At the r2SCAN+rVV10 level, Cl6Hg3Se2Zr (space group #14) shows a rms displacement at 298 K (Hg, a) of 0.200 Å, a rms displacement at 298 K (Hg, b) of 0.146 Å, a rms displacement at 298 K (Hg, c) of 0.149 Å, a rms displacement at 298 K (Zr, a) of 0.114 Å, a rms displacement at 298 K (Zr, b) of 0.132 Å and a rms displacement at 298 K (Zr, c) of 0.125 Å.
At the hybrid DFT (HSE06) level, the gallium 2p3/2 core state in Ga7InN8 (space group #8) shows a binding energy from the valence band top of 1112.44 eV.
According to DFT (r2SCAN), Ba3MgO9Rh2 (space group #194) has a rms displacement at 298 K (Ba, c) of 0.090 Å, a rms displacement at 298 K (Ba, perpendicular to c) of 0.082 Å, a rms displacement at 298 K (Mg, c) of 0.073 Å, a rms displacement at 298 K (Mg, perpendicular to c) of 0.072 Å, a rms displacement at 298 K (Rh, c) of 0.060 Å and a rms displacement at 298 K (Rh, perpendicular to c) of 0.060 Å.
At the DFT (r2SCAN) level, AsBeNa (space group #194) shows a theoretical band gap of 1.66 eV.
At the DFT (r2SCAN) level, wurtz-stannite Ag2CdS4Si (at a temperature of 300 K) shows a lattice thermal conductivity of 0.74 W/(m K), an isotopically pure lattice thermal conductivity of 0.74 W/(m K), a lattice thermal conductivity in 100 nm grains of 0.54 W/(m K), a lattice thermal diffusivity of 0.44 mm²/s, an isochoric heat capacity of 1.67 MJ/(m³ K) and a heat capacity weighted anharmonic linewidth percent of frequency of 4.9.
According to DFT (r2SCAN), O6Se2Zr (space group #14) has a hole Frohlich coupling of 5.51 and a mean longitudinal polar phonon of 57 meV.
At the r2SCAN+rVV10 level, CoSe2Te (space group #11) shows a mean on site force constant (Co) of 162 N/m, a mean on site force constant (Te) of 85 N/m and a mean on site force constant (Se) of 124 N/m.
According to r2SCAN + spin-orbit coupling, NbRuP (space group Pnma) (remark: The undoped crystal's own electrons and holes change the coefficient by 10 μV/K or more up to 10²¹ per cm³ at 300 K, up to 10²¹ at 600 K and up to 10²¹ at 900 K, and the second set's often at heavier doping and lower temperature too. Those values, of which some even have their sign reversed, hang on the overlap, and on giving electrons and holes the same relaxation time. r2SCAN can close a real gap. HSE06 gives these bands no gap) has a undoped Seebeck coefficient (c, 300 K) of 16 μV/K, a undoped Seebeck coefficient (c, 600 K) of 23 μV/K and a undoped Seebeck coefficient (c, 900 K) of 25 μV/K.
According to DFT (r2SCAN), Li4Ga3Si3O12Br (space group P-43n) (remark: signs depend on the cell's orientation) has a piezoelectric strain coefficient (d14) of 4.3 pC/N.
At the r2SCAN+rVV10 level, Ba3BrGaS4 (space group #62) (at a temperature of 300 K) shows a frequency below which heat is carried (50%) of 33 cm-1 and a frequency below which heat is carried (90%) of 90 cm-1.
At the DFT (r2SCAN) level, CuGaSTe (space group #24) (at a temperature of 300 K) shows a cubic forces at classical thermal displacements percent of harmonic of 21, a four phonon percent of heat carrying phonons scattering of 13 and a tunnelling percent of conductivity of 2.
According to DFT (r2SCAN), Ag2CaGeS4 (space group #23) has an elastic constant (C11) of 104 GPa, an elastic constant (C12) of 32.8 GPa, an elastic constant (C13) of 44.7 GPa, an elastic constant (C22) of 68.3 GPa, an elastic constant (C23) of 28.4 GPa and an elastic constant (C33) of 41.2 GPa.